DFT results

## monoclinic Ga₂O₃, Niᵢ, 1 × 10^20 defects per cm^3, each with charge +2 and 2 unpaired electrons, no scattering by free carriers, mean over crystal directions
HSE06 (partly with r2SCAN force constants) + T-matrix and Boltzmann transport results
remark: the same calculation in r2SCAN missed its lab check on dopants that give free carriers; the defect's scattering is probably a little low; leaves out scattering by the defect's spin or reorientation
κ_lat(200 K): 18.3 W/(m·K)
κ_lat(400 K): 9.53 W/(m·K)
κ_lat(600 K): 6.62 W/(m·K)

## wurtzite InN (space group P63mc), W on In's site, charge +3, no free-carrier scattering, 1e20 defects/cm³, averaged over directions
r2SCAN + T-matrix and Boltzmann transport results
remark: this method missed its lab check on dopants that give free carriers; the defect's scattering is probably a little low
κ_lat(200 K): 72.2 W/(m·K)
κ_lat(400 K): 40.1 W/(m·K)
κ_lat(600 K): 28.4 W/(m·K)

## 3C-SiC, Cu_{C}, charge state 0, 3 unpaired spins, defect concentration 1e20 cm⁻³
r2SCAN + T-matrix and Boltzmann transport results
remark: this method missed its lab check; leaves out scattering by the defect's spin or reorientation; may not be converged in the phonon mesh
κ_lat(200 K): 298 W/(m·K)
κ_lat(400 K): 170 W/(m·K)
κ_lat(600 K): 122 W/(m·K)

## AlSb (aluminum antimonide), Cl_{Sb}, neutral, off-site Cl, vacancy–interstitial-like, defect concentration 1×10²⁰ cm⁻³
r2SCAN + T-matrix and Boltzmann transport results
remark: this method missed its lab check
κ_lat(200 K): 21.4 W/(m·K)
κ_lat(400 K): 13.9 W/(m·K)
κ_lat(600 K): 10.6 W/(m·K)